step HCOOH* → HCOO* + H* on hfac-precovered Ir(111) (1.9 hfac/nm²), 1.61 nm² cell, hfac: hexafluoroacetylacetonate by rev-vdW-DF2 (remark: this method missed its lab check on clean surfaces' barriers; any barrier to entering the layer is left out) => transition-state energy relative to the gas-phase reactant -0.27 eV